Computed values

TiIn2F6 (C2/m, #12) was studied in PBEsol, where its electron effective mass m* equals 1.42 m0. Zr4V2C3 (P31m) was studied in optB88-vdW, where its density of states within about 0.2 eV of the Fermi energy equals 1.010 states/eV per atom. Within mBJ, KAg2PTe4 (I-42m) is found to have an electron effective mass m* of 0.68 m0. Within HSE06, Mo4ZnInC2 (P-6m2) is found to have a density of states within about 0.2 eV of the Fermi energy of 0.383 states/eV per atom.